| compound | space group | system | functional | remark | isotropic component of the ⁹¹Zr hyperfine tensor [MHz] |
|---|---|---|---|---|---|
| monoclinic ZrO2 | P21/c | Cl on O's site next to Mg on Zr's site, charge 0, spin 1/2, on the O site with 3 Zr at a mean 2.09 Å, about C1 symmetry, nucleus: Zr with 6 O at 2.05 to 2.25 Å and 1 Cl at 2.67 Å, 5.1 Å from the atom with the most spin | r2SCAN on HSE06 geometries | this charge is never the stable one; the isotropic part is numerically unsure by about 3 MHz; the isotropic part lacks core polarization; in a test radical the isotropic part was over 25% off the all-electron value | -2.65 |
| HfZrO4 | Pc | Sr on Hf's site next to a vacancy of O, polar orthorhombic phase, Hf and Zr in alternate (001) planes, charge -1, spin 1/2, on the O site with 2 Hf and 1 Zr at a mean 2.11 Å, about C1 symmetry, nucleus: Zr with 6 O at 2.03 to 2.24 Å, with the most spin | DD-PBE0 on HSE06 geometries | the isotropic part is numerically unsure by about 3 MHz; the isotropic part lacks core polarization | -102 |
| zircon (ZrSiO4) | - | vacancy on the Zr sublattice, charge -1, spin 1/2, about C1 symmetry, nucleus: Zr with 8 O at 2.11 to 2.29 Å, 4.22 Å from the atom with the most spin | HSE06 | this charge is never the stable one; the state is in doubt; the isotropic part is numerically unsure by about 3 MHz; the isotropic part lacks core polarization | 0.81 |